Computed values

formula; symmetry; system; theory; remark; E_form [eV atom⁻¹]; experimental value
WTaC2; P4/mmm, #123; -; LDA; -; -0.23; -
PbSiC2; R3m, #160; -; PBE; -; 0.83; -
Ga2AlSbAs2; Pm, #6; -; MACE-MPA-0 (machine-learned potential); -; -0.30; -
MgHg5S3Se3; P3m1; -; r2SCAN; doubtful; -0.43; -
Ba2NbSnO6; Pmm2, #25; -; PBE; -; -2.47; -
rock-salt RbCl; -; -; PBEsol; -; -1.98; formation enthalpy = -104.9 kcal/mol (298 K)
W2MoSi6; C2/m; -; SevenNet-l3i5 (machine-learned potential); -; -0.42; -
CdGe2HfO5; P3m1, #156; -; rVV10; -; -1.69; -
Fe3CoB4; C2221, #20; -; r2SCAN+rVV10; doubtful: it includes the strain energy of another functional's geometry; -0.25; -
AlB2As3; P3m1, #156; -; PET-OMAD-S (machine-learned potential); doubtful: it includes the strain energy of another functional's geometry; 0.28; -
Pb2ZrTiO6; Fm-3m, #225; -; PBE; -; -2.33; -
Sn2W2S7Se; P3m1, #156; -; LDA; doubtful: it includes the strain energy of another functional's geometry; -0.52; -
GaAl2N3; Cm; Cm order with 50% unlike pairs; PET-OMAD-S (machine-learned potential); -; -1.20; -
KB2C6; Amm2, #38; -; PW91; doubtful: it includes the strain energy of another functional's geometry; -0.10; -
RuO2; I41/amd; -; PBE; doubtful: it includes the strain energy of another functional's geometry; -0.84; RuO2 (P42/mnm): formation enthalpy = -305 kJ/mol
CdZn7Te8; R3m; -; PET-OMAD-S (machine-learned potential); -; -0.39; -